[r²SCAN+rVV10] amorphous SiO2 with 4.1 OH/nm², band of the bend of OH bonded to Si (the lower in wavenumber of 2 such; 2 modes per cell) at the reacting site after the step O-H* + SiMe3(NEt2) → O-SiMe2(NEt2)* + CH4, A_cell = 1.5 nm² (remark: such values missed their lab check in r2SCAN+rVV10; one small patch, and a learned potential made the glass; the product may have lower forms): harmonic vibrational frequency of the band's lowest mode = 1063 1/cm, maximum harmonic wavenumber among the band's modes = 1088 1/cm
[r²SCAN+rVV10] aminated monoclinic HfO2(001), with 3.8 bridging NH2 and 3.8 bridging OH per nm², band of the rock of NH2 bonded to two Hf (2 modes per cell) at the reacting site before the step N-H* + MoO2Cl2 → N-MoO2Cl* + HCl, 1.1 nm² cell (remark: such values missed their lab check in r2SCAN+rVV10): harmonic vibrational frequency of the band's lowest mode = 581 1/cm, maximum harmonic wavenumber among the band's modes = 586 1/cm
[r²SCAN+rVV10] otherwise hydrogen-terminated Si(110) surface, band of the bend of SiH bonded to three Si (2 modes per cell) at the reacting site after the step Ge2H6(g) → Ge2H5* + H* (at two bonded surface atoms (bare Si and bare Si)), A_cell = 1.3 nm² (remark: the product may have lower forms): harmonic vibrational frequency of the band's lowest mode = 628 1/cm, maximum harmonic wavenumber among the band's modes = 636 1/cm
[r²SCAN+rVV10] θ-TaN(0001), with a full layer of NH in the places of the next N, band of the antisymmetric Ta-N stretch of NH bonded to three Ta (mixed with the skeletal bend at NH bonded to three Ta; the higher in wavenumber of 2 such; 7 modes per cell), A_cell = 0.9 nm² (remark: such values missed their lab check in r2SCAN+rVV10; an idealized termination): harmonic vibrational frequency of the band's lowest mode = 502 1/cm, maximum harmonic wavenumber among the band's modes = 509 1/cm